Calculated properties

With r2SCANh, we obtain for Ag15GaAl16Te8S24 (P1) a calculated band gap with spin-orbit coupling of 2.21 eV and a density of 4.33 g/cm³. Calculations on BiCu7Sc6O14 (R-3) with DFT-HSE06 yield a calculated band gap with spin-orbit coupling of 3.29 eV. With DFT-HSE06, we obtain for Ba6Ca2HgSe3O18 (Immm) a calculated band gap with spin-orbit coupling of 2.62 eV, a density of 6.54 g/cm³ and an energy above competing phases of 71 meV/atom. Calculations on K6Fe6SnSi17O48 (P1) with r2SCAN+U yield a calculated band gap with spin-orbit coupling of 3.61 eV.